Calculated properties

Task: estimate the r²SCAN+rVV10 result for the ligand transfer F* + HBr → Br* + HF, which hands Br to a top Al atom (originally bonded to 4 F and 2 O) on amorphous form of AlOF (A = 1.39 nm² per surface cell) (remark: one site of one small amorphous model; the starting site has a lower form).
Answer: Br-Al distance of the newly formed bond in the product 2.75 angstrom

Q: What does r²SCAN+rVV10 give for the ligand transfer F* + HBr → Br* + HF, which hands Br to a top Al atom (originally bonded to 6 F) on α-AlF3(01-12), six-coordinated site (A = 1.92 nm² per surface cell)?
A: The Br-Al distance of the newly formed bond in the product is 2.31 angstrom.